DFT results

crystal  system  theory  portion of the band attributable to the stated motion [%]
α-cristobalite SiO2(101) with 4.9 single silanols per nm²  band of the bend of OH bonded to Si (mixed with the Si-O stretch of OH bonded to Si; motion of the slab's own bonds; the lower in wavenumber of 2 such; one mode per cell), 1.6 nm² cell  r2SCAN+rVV10  48